Calculated properties

A substitutional Sn dopant adjacent to a substitutional Au dopant (Sn(Si)–Au(Si)) in Si (net spin moment: 1 μB for charge 0, 0 μB for charge -1) was studied in DD-r2SCAN (remark: such barriers missed their lab check, and real ones can be far lower), where its electron capture barrier from Marcus theory (initial charge state 0) equals 0.12 eV and its Eb (Marcus), hole capture, q = -1 equals 0.75 eV. A Ni-on-La substitution (Ni(La)) in hexagonal La₂O₃ (net spin moment: 4 μB for charge +1, 3 μB for charge 0) was studied in DD-r2SCAN (remark: the same atoms are lower as another defect; the host also self-traps holes; such barriers missed their lab check, and real ones can be far lower), where its Eb (Marcus), hole capture, q = 0 equals 0.00 eV. A Hf-on-Al substitution (Hf(Al)) in AlN (net spin moment: 0 μB for charge +1, 1 μB for charge 0) was studied in HISS (remark: the carrier changes its orbital on the way; such barriers missed their lab check, and real ones can be far lower), where its electron capture barrier from Marcus theory (initial charge state +1) equals 0.00 eV. Within HSE, a vacancy of Ti in rutile TiO2 (P42/mnm) (net spin 1 μB at charge -3 and 0 μB at charge -4) (remark: one charge is never the lowest (negative U); an unsure charge correction; depends on the cell's size; from an extrapolated curve; such barriers missed their lab check, and real ones can be far lower) is found to have an electron capture barrier from Marcus theory (initial charge state -3) of 0.44 eV. Within HISS, a Cl-on-C substitution adjacent to a Be-on-Si substitution (Cl(C)–Be(Si)) in 4H-SiC (P6₃mc, no. 186) (at the hexagonal C site and the quasi-cubic Si site, total magnetic moment 0 μB (charge +1) and 1 μB (charge 0), metastable state of charge +1) (remark: such barriers missed their lab check, and real ones can be far lower) is found to have an Eb (Marcus), hole capture, q = 0 of 1.82 eV. Within HSE, a Li-on-Ga substitution adjacent to a B-on-Ga substitution (Li(Ga)–B(Ga)) in GaN (total spin moment of 1 μB in the +1 charge state and 0 μB in the 0 charge state, with a metastable structure in the +1 charge state) (remark: the same atoms are lower as another defect; from an extrapolated curve; such barriers missed their lab check, and real ones can be far lower) is found to have an electron capture barrier from Marcus theory (initial charge state +1) of 2.00 eV, a classical thermal barrier for hole capture from the 1D configuration-coordinate model, starting charge state 0 of 0.03 eV and an Eb (Marcus), hole capture, q = 0 of 0.05 eV.